Calculated properties

* one Fe atom on free-standing monolayer 1H-MoS2 with Re in place of one Mo, at the transition state for passing through: r²SCAN+rVV10 d⊥ from the sheet mid-plane 0.00 Å, Bader effective charge of Fe, positive for electron loss 0.53 e, m_Hirshfeld(Fe) 1.35 μ_B, net spin magnetization 1 μ_B, distance of closest approach between Fe and Mo atoms 2.25 Å, distance of closest approach between Fe and Re atoms 2.25 Å
* gaseous InMeCl2, name: dichloro(methyl)indium: ωB97M-V//ωB97X-D3(BJ) Cl 3p weight in the hole orbital created by vertical ionization 54 %, C 2p weight in the hole orbital created by vertical ionization 36 %, hole-orbital RMS radius (vertical ionisation) 2.4 Å